Calculated properties

cubic InAu2Pd [Fm-3m] was studied in DFT-HSE06, where its density of electronic states g(E) within roughly 0.2 eV on either side of the Fermi level equals 0.275 states/eV per atom, its average band velocity magnitude at EF equals 13.96 10⁵ m/s and its structural energy difference relative to the P4/mmm form equals 60.16 meV atom⁻¹. Within MS-PBEl, 1T-manganese diselenide (+0.75% biaxial strain in the (0001) plane) is found to have a density of electronic states g(E) within roughly 0.2 eV on either side of the Fermi level of 0.231 states/eV per atom, an average band velocity magnitude at EF of 4.196 10⁵ m/s, a spin polarization P close to the Fermi level of 80.23 % and a maximum local spin moment of 3.301 μB. When unstrained MnSe2 (pyrite, Pa-3) is measured, the ordered moment is 5 μB (for Mn). Within rev-vdW-DF2, hexagonal PdSrSb [P-6m2] (+3% uniaxial strain along [1-100], other dimensions held) is found to have a density of electronic states g(E) within roughly 0.2 eV on either side of the Fermi level of 0.539 states/eV per atom, an average band velocity magnitude at EF of 5.520 10⁵ m/s and a uniaxial tensile stress (negative in compression) of 3.224 GPa. Within HISS, tetragonal TiHfSi [P4/nmm] (+2.4% uniaxial strain along [110]) is found to have a density of electronic states g(E) within roughly 0.2 eV on either side of the Fermi level of 0.501 states/eV per atom, an E_strain of 5.014 meV atom⁻¹ and a uniaxial tensile stress (negative in compression) of 4.633 GPa. orthorhombic PdLa2Si3 [Pmm2] (+3% biaxial strain in the (001) plane) was studied in r2SCAN+SOC, where its density of electronic states g(E) within roughly 0.2 eV on either side of the Fermi level equals 0.404 states/eV per atom. orthorhombic SnGe2 [Pnnm] was studied in DFT-r2SCAN, where its density of electronic states g(E) within roughly 0.2 eV on either side of the Fermi level equals 0.399 states/eV per atom. tetragonal Ti2Ge [P4/nmm] was studied in DFT-PBEsol, where its density of electronic states g(E) within roughly 0.2 eV on either side of the Fermi level equals 0.873 states/eV per atom, its ħω_p (directional average) equals 3.575 eV, its intraband plasma energy for polarisation parallel to the basal plane equals 4.043 eV, its free-carrier plasma energy in the c direction equals 2.378 eV, its ρ0λ averaged over transport directions equals 12.72 10⁻¹⁶ Ω m² and its ρ0λ within the basal plane equals 10.06 10⁻¹⁶ Ω m². Within DFT-r2SCAN, tetragonal GaRu2W [P4/mmm] is found to have a density of electronic states g(E) within roughly 0.2 eV on either side of the Fermi level of 0.573 states/eV per atom, an average band velocity magnitude at EF of 5.034 10⁵ m/s, a ħω_p (directional average) of 5.783 eV, an intraband plasma energy for polarisation parallel to the basal plane of 6.871 eV, a free-carrier plasma energy in the c direction of 2.431 eV and a ρ0λ averaged over transport directions of 9.032 10⁻¹⁶ Ω m².